Ba4Bi2Te (I-42d), temperature: 900, bands: hse06, carriers: electrons, doping: 19 | AMSET without the carriers' screening of phonons (r²SCAN's bands fitted to HSE06's, with spin-orbit coupling) | μ_n at 900 K from AMSET 2 cm²/Vs | electron drift mobility along the second-best axis at T = 900 K from AMSET 2 cm²/Vs | ratio of POP to total scattering rate for electrons in the pristine crystal at T = 900 K 97 % | intrinsic electron–polar-phonon scattering rate at 900 K 469.2 per ps | AMSET-calculated mobility at 900 K for an electron concentration of 10¹⁹ cm⁻³ 2 cm²/Vs | n-type electrical conductivity from AMSET at a carrier density of 10¹⁹ cm⁻³ and T = 900 K 3 S/cm
Ag2PtO3 (Cm), temperature: 900, bands: hse06, carriers: electrons, doping: 19 | AMSET without the carriers' screening of phonons (r²SCAN's bands fitted to HSE06's, with spin-orbit coupling) | μ_n at 900 K from AMSET 19 cm²/Vs | electron drift mobility along the second-best axis at T = 900 K from AMSET 24 cm²/Vs | ratio of POP to total scattering rate for electrons in the pristine crystal at T = 900 K 84 % | intrinsic electron–polar-phonon scattering rate at 900 K 105.8 per ps | AMSET-calculated mobility at 900 K for an electron concentration of 10¹⁹ cm⁻³ 17 cm²/Vs | n-type electrical conductivity from AMSET at a carrier density of 10¹⁹ cm⁻³ and T = 900 K 27 S/cm